DFT results

## aqueous-phase silicon–nitrogen bond hydrolysis assisted by NH<sub>3</sub> in silicon nitride modeled as the Si(NH<sub>2</sub>)<sub>2</sub>F-NHSiH<sub>3</sub> cluster, 3 added explicit waters, c(etchant) = 1 mol/L, along the associative path
ωB97M-V/C-PCM//B3LYP-D4 results
remark: this method missed its lab check
Gibbs free energy of the reactant complex relative to the separated reactants at 25 °C: 37.2 kJ mol⁻¹
ΔG‡(TS1) vs. separated reactants (Si–O formation + H transfer, 25 °C): 57.0 kJ mol⁻¹
relative Gibbs energy of intermediate 1 (adduct, 25 °C, separated reactants = 0): 30.4 kJ mol⁻¹
relative Gibbs energy of the adduct INT2 (25 °C, separated reactants as zero): -14.7 kJ mol⁻¹
Int3 adduct free energy vs. free reactants (25 °C): 13.8 kJ mol⁻¹
G(TS4) − G(separated reactants) for H transfer at 25 °C: 45.8 kJ mol⁻¹

## Si–Si bond scission by OH⁻ in water for the silicon model cluster Si(OH)<sub>2</sub>F–SiH<sub>3</sub>, 3 added explicit waters, c(etchant) = 1 mol/L, along the associative path
ωB97M-V/SMD//B3LYP-D4 results
remark: this method missed its lab check
Gibbs free energy of the reactant complex relative to the separated reactants at 25 °C: -22.9 kJ mol⁻¹
G<sub>rel</sub> of the 1st TS (forming Si–O bond, 25 °C, zero at separated reactants): 24.0 kJ mol⁻¹
relative Gibbs energy of intermediate 1 (adduct, 25 °C, separated reactants = 0): -27.4 kJ mol⁻¹
free energy of the second transition state (Si–Si bond breaking) with respect to the isolated reactants at 25 °C: -1.1 kJ mol⁻¹
relative Gibbs energy ΔG of INT2 (bond cleaved, incoming group bound to the central atom, 25 °C, separated reactants as zero): -28.4 kJ mol⁻¹
free energy of the third activated complex (H transfer) relative to the sum of the individual reactant free energies at 25 °C: -26.3 kJ mol⁻¹

## the aqueous cleavage of the Al-Sb bond of Al(OH)2(H2O)-SbH2 (a cluster model of AlSb) by H3PO4, 3 further explicit waters, etchant at 1 mol/L, a path on which the metal first binds the new group
r2SCAN-D4/SMD//B3LYP-D4 results
remark: this method missed its lab check; includes the metal's uptake of water; the metal may hold too few waters
Gibbs free energy of the reactant complex relative to the separated reactants at 25 °C: -28.9 kJ mol⁻¹
G<sub>rel</sub> of the 1st TS (forming Al–O bond, 25 °C, zero at separated reactants): 9.0 kJ mol⁻¹
G(first intermediate) − G(separated reactants) at 25 °C (intermediate with the bond intact and a new non-water group on the metal): -47.3 kJ mol⁻¹
Gibbs free energy of TS2 (Al–Sb bond cleavage) relative to the separated reactants at 25 °C: -15.1 kJ mol⁻¹
Gibbs energy of the second intermediate relative to the separated reactants (with the bond broken and a new group other than water on the metal, 25 °C): -34.9 kJ/mol
free energy of the third activated complex (H transfer) relative to the sum of the individual reactant free energies at 25 °C: -38.5 kJ mol⁻¹

## the aqueous cleavage of the Ge-H bond of Ge(GeH3)(OH)2-H (a cluster model of germanium) by HF2⁻, 3 further explicit waters, etchant at 1 mol/L, associative path
ωB97M-V/SMD//B3LYP-D4 results
remark: this method missed its lab check
Gibbs free energy of the reactant complex relative to the separated reactants at 25 °C: 20.5 kJ mol⁻¹
G<sub>rel</sub> of the 1st TS (forming Ge–F bond, 25 °C, zero at separated reactants): 50.0 kJ mol⁻¹
G(adduct intermediate) − G(separated reactants) at 25 °C: 40.9 kJ mol⁻¹
free energy of the second transition state (Ge–H bond breaking and hydrogen transfer) with respect to the isolated reactants at 25 °C: 113.6 kJ mol⁻¹
relative free energy of the product complex (PC) at 25 °C, with the sum of the isolated reactants set to zero: -6.8 kJ mol⁻¹

## the aqueous cleavage of the Si-Si bond of Si(SiH3)(PH2)(OH)-SiH3 (a cluster model of silicon with phosphorus) by F⁻, 3 further explicit waters, etchant at 1 mol/L, associative path
LC-ωPBE-D3(BJ)/SMD//B3LYP-D4 results
remark: this method missed its lab check
Gibbs free energy of the reactant complex relative to the separated reactants at 25 °C: 26.7 kJ mol⁻¹
G<sub>rel</sub> of the 1st TS (forming Si–F bond, 25 °C, zero at separated reactants): 51.2 kJ mol⁻¹
relative Gibbs energy of intermediate 1 (adduct, 25 °C, separated reactants = 0): 38.4 kJ mol⁻¹
free energy of the second transition state (Si–Si bond breaking) with respect to the isolated reactants at 25 °C: 90.4 kJ mol⁻¹
relative Gibbs energy ΔG of INT2 (bond cleaved, incoming group bound to the central atom, 25 °C, separated reactants as zero): 70.3 kJ mol⁻¹
free energy of the third activated complex (H transfer) relative to the sum of the individual reactant free energies at 25 °C: 71.5 kJ mol⁻¹

## splitting of the Si–O linkage of Si(NH<sub>2</sub>)<sub>2</sub>(OH)-OSiH<sub>3</sub> (a molecular model of silicon oxynitride) by the OH⁻ anion in aqueous media, 3 added explicit waters, c(etchant) = 1 mol/L, along the associative path
DLPNO-CCSD(T)/CBS//B3LYP-D4 plus ωB97M-V/SMD solvation results
remark: this method missed its lab check
Gibbs free energy of the reactant complex relative to the separated reactants at 25 °C: -8.3 kJ mol⁻¹
ΔG‡(TS1) vs. separated reactants (Si–O formation + H transfer, 25 °C): 54.9 kJ mol⁻¹
G(adduct intermediate) − G(separated reactants) at 25 °C: 15.6 kJ mol⁻¹
Gibbs free energy of TS2 (Si–O bond cleavage) relative to the separated reactants at 25 °C: 37.4 kJ mol⁻¹
relative free energy of the product complex (PC) at 25 °C, with the sum of the isolated reactants set to zero: 11.6 kJ mol⁻¹

## aqueous Ti-O scission with the HF/H<sub>3</sub>O⁺ pair as the etchant (Ti(OH)<sub>3</sub>-OTi(OH)<sub>3</sub> cluster for TiO<sub>2</sub>), route starting with metal binding of the new group, in 1 M pre-associated etchant with 3 extra explicit solvent waters
PBE0-D3(BJ)/SMD//B3LYP-D4 results
remark: this method missed its lab check; includes the metal's uptake of water; the metal may hold too few waters; forms with a further bridge, which can be much lower, were left out
Gibbs free energy of the reactant complex relative to the separated reactants at 25 °C: -13.9 kJ mol⁻¹
ΔG‡(TS1) vs. separated reactants (Ti–F formation + H transfer, 25 °C): -8.3 kJ mol⁻¹
G(first intermediate) − G(separated reactants) at 25 °C (intermediate with the bond intact and a new non-water group on the metal): -53.4 kJ mol⁻¹
ΔG‡(TS2, H transfer) measured from the separated reactants at 25 °C: -17.0 kJ mol⁻¹
second-intermediate free energy referenced to the free reactants (bond not yet broken, entering group other than water bonded to the metal, 25 °C): -23.6 kJ mol⁻¹
relative Gibbs energy of TS3 (Ti-O scission, 25 °C, separated reactants = 0): -5.8 kJ mol⁻¹

## the aqueous cleavage of the Si-N bond of Si(OH)-NH at a corner of the cage Si4(NH)6, whose other corners bear H (a cluster model of silicon nitride) by F⁻, 3 further explicit waters, etchant at 1 mol/L, associative path
r2SCAN-D4/SMD//B3LYP-D4 results
remark: this method missed its lab check
Gibbs free energy of the reactant complex relative to the separated reactants at 25 °C: 6.7 kJ mol⁻¹
G<sub>rel</sub> of the 1st TS (forming Si–F bond, 25 °C, zero at separated reactants): 42.1 kJ mol⁻¹
relative Gibbs energy of intermediate 1 (adduct, 25 °C, separated reactants = 0): 26.2 kJ mol⁻¹
ΔG‡(TS2, H transfer) measured from the separated reactants at 25 °C: 35.8 kJ mol⁻¹
relative Gibbs energy of the adduct INT2 (25 °C, separated reactants as zero): 31.9 kJ mol⁻¹
relative Gibbs energy of TS3 (Si-N scission, 25 °C, separated reactants = 0): 35.2 kJ mol⁻¹

## aqueous cleavage of the In-O bond of [In(OH)3-OSi(OH)3]⁻ (a cluster model of a silicate of In) by water, pure-water hydrolysis, 3 explicit water molecules added
LC-ωPBE-D3(BJ)/SMD//B3LYP-D4 results
remark: this method missed its lab check; includes the metal's uptake of water; the metal may hold too few waters; forms with a further bridge, which can be much lower, were left out
Gibbs free energy of the reactant complex relative to the separated reactants at 25 °C: 4.1 kJ mol⁻¹
ΔG‡ (In–O cleavage, 25 °C, vs. separated reactants): 24.0 kJ mol⁻¹
relative free energy of the product complex (PC) at 25 °C, with the sum of the isolated reactants set to zero: 9.2 kJ mol⁻¹

## aqueous cleavage of the Si-Si bond of Si(BH3⁻)(SiH3)(OH)-SiH3 (a cluster model of silicon with boron) by F⁻, 3 additional explicit water molecules, 1 M etchant, direct pathway without adduct formation
ωB97M-V/SMD//B3LYP-D4 results
remark: this method missed its lab check; continuum solvation is poor at so high a charge
Gibbs free energy of the reactant complex relative to the separated reactants at 25 °C: 24.2 kJ mol⁻¹
G(TS1) − G(separated reactants) for Si-F formation and Si-Si cleavage at 25 °C: 78.4 kJ mol⁻¹
ΔG of the intermediate vs. separated reactants (bond broken, new group bound to the center, 25 °C): 48.7 kJ mol⁻¹
ΔG‡(TS2, H transfer) measured from the separated reactants at 25 °C: 59.8 kJ mol⁻¹
relative free energy of the product complex (PC) at 25 °C, with the sum of the isolated reactants set to zero: -41.4 kJ mol⁻¹

## the aqueous cleavage of the Si-N bond of Si(NH2)2F-NHSiH3 (a cluster model of silicon nitride) by acid hydrolysis with H3O⁺, no further explicit waters, etchant at 1 mol/L, associative path
PBE0-D3(BJ)/SMD//B3LYP-D4 results
remark: this method missed its lab check; with so few waters the separated reactants lie too high, so the etchant seems too reactive
Gibbs free energy of the reactant complex relative to the separated reactants at 25 °C: -75.0 kJ mol⁻¹
ΔG‡(TS1) vs. separated reactants (Si–O formation + H transfer, 25 °C): -15.9 kJ mol⁻¹
relative Gibbs energy of intermediate 1 (adduct, 25 °C, separated reactants = 0): -139.9 kJ mol⁻¹
ΔG‡(TS2, H transfer) measured from the separated reactants at 25 °C: -17.5 kJ mol⁻¹
relative Gibbs energy of the adduct INT2 (25 °C, separated reactants as zero): -116.0 kJ mol⁻¹
relative Gibbs energy of TS3 (Si-N scission, 25 °C, separated reactants = 0): -86.5 kJ mol⁻¹

## the aqueous cleavage of the Si-C bond of Si(OH)3-CH2Cl (a cluster model of a low-k film, as made or after a plasma) by acid hydrolysis with H3O⁺, 3 further explicit waters, etchant at 1 mol/L, direct path with no adduct
r2SCAN-D4/SMD//B3LYP-D4 results
remark: this method missed its lab check; probably too high, as the hydronium must stay beside the bond
Gibbs free energy of the reactant complex relative to the separated reactants at 25 °C: 22.5 kJ mol⁻¹
Gibbs energy of the transition state relative to the separated reactants (Si-O forms, Si-C breaks and 2 H transfers, 25 °C): 179.1 kJ/mol
relative free energy of the product complex (PC) at 25 °C, with the sum of the isolated reactants set to zero: -58.6 kJ mol⁻¹

## the aqueous cleavage of the Ti-N bond of Ti(OH)3-NHTi(OH)3 (a cluster model of the oxidised surface of a nitride of Ti) by NH2OH (by its O), 3 further explicit waters, etchant at 1 mol/L, a path on which the metal first binds the new group
PBE0-D3(BJ)/SMD//B3LYP-D4 results
remark: this method missed its lab check; includes the metal's uptake of water; the metal may hold too few waters; forms with a further bridge, which can be much lower, were left out
Gibbs free energy of the reactant complex relative to the separated reactants at 25 °C: -24.3 kJ mol⁻¹
G(first intermediate) − G(separated reactants) at 25 °C (intermediate with the bond intact and a new non-water group on the metal): -7.7 kJ mol⁻¹
second-intermediate free energy referenced to the free reactants (bond not yet broken, entering group other than water bonded to the metal, 25 °C): -38.8 kJ mol⁻¹
relative free energy of the product complex (PC) at 25 °C, with the sum of the isolated reactants set to zero: -100.0 kJ mol⁻¹

## the aqueous oxidation of the Si-Ge bond of Si(OH)3-GeH3 (a cluster model of SiGe) by HO2⁻, 3 further explicit waters, etchant at 1 mol/L, multistep oxidation
ωB97M-V/SMD//B3LYP-D4 results
remark: this method missed its lab check
Gibbs free energy of the reactant complex relative to the separated reactants at 25 °C: -18.7 kJ mol⁻¹
G<sub>rel</sub> of the 1st TS (forming Si–O bond, 25 °C, zero at separated reactants): 17.7 kJ mol⁻¹
G(adduct intermediate) − G(separated reactants) at 25 °C: -1.5 kJ mol⁻¹
relative free energy ΔG of transition state 2 (H transfer accompanying Ge–O formation and rupture of Si–Ge and O–O) at 25 °C with the separated reactants taken as zero: 20.6 kJ mol⁻¹
relative free energy of the product complex (PC) at 25 °C, with the sum of the isolated reactants set to zero: -472.0 kJ mol⁻¹

## aqueous cleavage of the Si-Si bond of Si(OSiH3)3-SiH3 (a cluster model of silicon under its native oxide) by F⁻, 3 added explicit waters, c(etchant) = 1 mol/L, along the associative path
PBE0-D3(BJ)/SMD//B3LYP-D4 results
remark: this method missed its lab check
Gibbs free energy of the reactant complex relative to the separated reactants at 25 °C: 46.3 kJ mol⁻¹
relative Gibbs energy of intermediate 1 (adduct, 25 °C, separated reactants = 0): 37.6 kJ mol⁻¹
free energy of the second transition state (Si–Si bond breaking) with respect to the isolated reactants at 25 °C: 74.7 kJ mol⁻¹
relative Gibbs energy ΔG of INT2 (bond cleaved, incoming group bound to the central atom, 25 °C, separated reactants as zero): 52.4 kJ mol⁻¹
free energy of the third activated complex (H transfer) relative to the sum of the individual reactant free energies at 25 °C: 69.0 kJ mol⁻¹
relative free energy of the product complex (PC) at 25 °C, with the sum of the isolated reactants set to zero: -56.6 kJ mol⁻¹

## Si–Ge bond cleavage in SiH<sub>2</sub>F-GeH<sub>3</sub> (a cluster model of SiGe) by OH⁻ in aqueous solution, 3 added explicit waters, c(etchant) = 1 mol/L, along the associative path
DLPNO-CCSD(T)/CBS//B3LYP-D4 plus ωB97M-V/SMD solvation results
remark: this method missed its lab check
Gibbs free energy of the reactant complex relative to the separated reactants at 25 °C: 35.8 kJ mol⁻¹
relative Gibbs energy of intermediate 1 (adduct, 25 °C, separated reactants = 0): -16.6 kJ mol⁻¹
Gibbs free energy of TS2 (Si–Ge bond cleavage) relative to the separated reactants at 25 °C: -17.5 kJ mol⁻¹
relative Gibbs energy ΔG of INT2 (bond cleaved, incoming group bound to the central atom, 25 °C, separated reactants as zero): -30.9 kJ mol⁻¹
free energy of the third activated complex (H transfer) relative to the sum of the individual reactant free energies at 25 °C: -25.2 kJ mol⁻¹
relative free energy of the product complex (PC) at 25 °C, with the sum of the isolated reactants set to zero: -103.6 kJ mol⁻¹

## wet chemical oxidation of the Si-Si bond of SiH<sub>2</sub>(SiH<sub>3</sub>)-SiH<sub>3</sub> (Si cluster model) with aqueous HOCl, concerted oxidation with 3 additional explicit waters, etchant concentration 1 mol L⁻¹
ωB97M-V/C-PCM//B3LYP-D4 results
remark: this method missed its lab check
Gibbs free energy of the reactant complex relative to the separated reactants at 25 °C: 34.7 kJ mol⁻¹
Gibbs energy of the transition state relative to the separated reactants (2 Si-O bonds form, Si-Si breaks, O-Cl breaks and 2 H transfers, 25 °C): 124.2 kJ/mol
relative free energy of the product complex (PC) at 25 °C, with the sum of the isolated reactants set to zero: -392.4 kJ mol⁻¹

## the aqueous cleavage of the Mo-O bond of MoO2(OH)-OMoO2OH (a cluster model of MoO3) by HF with H3O⁺, 3 further explicit waters, etchant at 1 mol/L, its parts already together, a path on which the metal first binds the new group
r2SCAN-D4/SMD//B3LYP-D4 results
remark: this method missed its lab check; includes the metal's uptake of water; the metal may hold too few waters; forms with a further bridge, which can be much lower, were left out
Gibbs free energy of the reactant complex relative to the separated reactants at 25 °C: 29.0 kJ mol⁻¹
G(first intermediate) − G(separated reactants) at 25 °C (intermediate with the bond intact and a new non-water group on the metal): -1.7 kJ mol⁻¹
ΔG‡(TS2, H transfer) measured from the separated reactants at 25 °C: 10.8 kJ mol⁻¹
second-intermediate free energy referenced to the free reactants (bond not yet broken, entering group other than water bonded to the metal, 25 °C): 14.2 kJ mol⁻¹
relative free energy of the product complex (PC) at 25 °C, with the sum of the isolated reactants set to zero: 20.6 kJ mol⁻¹

## aqueous cleavage of the Si-O bond of Si(OH)2-O in the ring Si(OH)2O(SiH2O)3 (a cluster model of SiO2) by water (helped by H3PO4), 3 added explicit waters, c(etchant) = 1 mol/L, along the associative path
LC-ωPBE-D3(BJ)/SMD//B3LYP-D4 results
remark: this method missed its lab check
Gibbs free energy of the reactant complex relative to the separated reactants at 25 °C: 20.4 kJ mol⁻¹
relative Gibbs energy of intermediate 1 (adduct, 25 °C, separated reactants = 0): 87.6 kJ mol⁻¹
relative Gibbs energy of the adduct INT2 (25 °C, separated reactants as zero): 90.5 kJ mol⁻¹
relative Gibbs energy of TS3 (Si-O scission, 25 °C, separated reactants = 0): 93.3 kJ mol⁻¹
relative free energy of the product complex (PC) at 25 °C, with the sum of the isolated reactants set to zero: 22.8 kJ mol⁻¹

## the aqueous cleavage of the Si-C bond of Si(OH)3-CH2SiH3 (a cluster model of SiC or SiCO) by F⁻, no further explicit waters, etchant at 1 mol/L, associative path
PBE0-D3(BJ)/SMD//B3LYP-D4 results
remark: this method missed its lab check; with so few waters the separated reactants lie too high, so the etchant seems too reactive
Gibbs free energy of the reactant complex relative to the separated reactants at 25 °C: -38.8 kJ mol⁻¹
G<sub>rel</sub> of the 1st TS (forming Si–F bond, 25 °C, zero at separated reactants): -6.7 kJ mol⁻¹
G(adduct intermediate) − G(separated reactants) at 25 °C: -27.0 kJ mol⁻¹
ΔG<sub>TS2</sub> relative to the free reactants (Si-C breaking with H transfer, T = 25 °C): 50.5 kJ mol⁻¹
relative free energy of the product complex (PC) at 25 °C, with the sum of the isolated reactants set to zero: -101.3 kJ mol⁻¹

## Ga–N bond cleavage in Ga(OH)<sub>2</sub>(H<sub>2</sub>O)-NHGa(OH)<sub>2</sub>(H<sub>2</sub>O) (a cluster model of GaN) by H<sub>3</sub>PO<sub>4</sub> in aqueous solution, with 3 extra explicit water molecules and 1 M etchant, route where the new group first attaches to the metal
ωB97M-V/C-PCM//B3LYP-D4 results
remark: this method missed its lab check; includes the metal's uptake of water; the metal may hold too few waters; forms with a further bridge, which can be much lower, were left out
Gibbs free energy of the reactant complex relative to the separated reactants at 25 °C: -3.6 kJ mol⁻¹
relative Gibbs energy ΔG of the intermediate (bond uncleaved, incoming non-water group bound to the metal, 25 °C, separated reactants as zero): -58.2 kJ mol⁻¹
free energy of the second transition state (Ga–N bond breaking and hydrogen transfer) with respect to the isolated reactants at 25 °C: 17.7 kJ mol⁻¹
relative free energy of the product complex (PC) at 25 °C, with the sum of the isolated reactants set to zero: -61.0 kJ mol⁻¹

## aqueous reaction between the HF<sub>2</sub>⁻ anion and SiCl(OH)<sub>2</sub>-Cl that breaks the Si–Cl bond, 3 added explicit waters, c(etchant) = 1 mol/L, along the associative path
ωB97M-V/SMD//B3LYP-D4 results
remark: this method missed its lab check
Gibbs free energy of the reactant complex relative to the separated reactants at 25 °C: 1.6 kJ mol⁻¹
G<sub>rel</sub> of the 1st TS (forming Si–F bond, 25 °C, zero at separated reactants): 31.5 kJ mol⁻¹
G(adduct intermediate) − G(separated reactants) at 25 °C: -20.3 kJ mol⁻¹
Gibbs free energy of TS2 (Si–Cl bond cleavage) relative to the separated reactants at 25 °C: -15.3 kJ mol⁻¹
relative free energy of the product complex (PC) at 25 °C, with the sum of the isolated reactants set to zero: -72.6 kJ mol⁻¹

## aqueous cleavage of the Si-Sb bond of SiH2(OH)-SbH2 (a cluster model of antimony-doped silicon) by water, extra explicit H2O: 3, medium: pure water, mechanism: direct with no adduct
DLPNO-CCSD(T)/CBS//B3LYP-D4 plus ωB97M-V/SMD solvation results
remark: this method missed its lab check
Gibbs free energy of the reactant complex relative to the separated reactants at 25 °C: 17.4 kJ mol⁻¹
Gibbs free energy ΔG of transition state 1 (where Si–O forms, Si–Sb breaks and H is transferred) relative to the reactants at infinite separation at 25 °C: 69.7 kJ mol⁻¹
ΔG of the intermediate vs. separated reactants (bond broken, new group bound to the center, 25 °C): 47.1 kJ mol⁻¹
ΔG‡(TS2, H transfer) measured from the separated reactants at 25 °C: 47.3 kJ mol⁻¹
relative free energy of the product complex (PC) at 25 °C, with the sum of the isolated reactants set to zero: -58.4 kJ mol⁻¹

## the aqueous cleavage of the Si-C bond of Si(OH)3-CH2SiH3 (a cluster model of SiC or SiCO) by two HF, 3 further explicit waters, etchant at 1 mol/L, its parts already together, associative path
ωB97M-V/C-PCM//B3LYP-D4 results
remark: this method missed its lab check
Gibbs free energy of the reactant complex relative to the separated reactants at 25 °C: 28.9 kJ mol⁻¹
G<sub>rel</sub> of the 1st TS (forming Si–F bond, 25 °C, zero at separated reactants): 72.4 kJ mol⁻¹
G(adduct intermediate) − G(separated reactants) at 25 °C: 61.2 kJ mol⁻¹
ΔG<sub>TS2</sub> relative to the free reactants (Si-C breaking with H transfer, T = 25 °C): 171.7 kJ mol⁻¹
relative free energy of the product complex (PC) at 25 °C, with the sum of the isolated reactants set to zero: -78.8 kJ mol⁻¹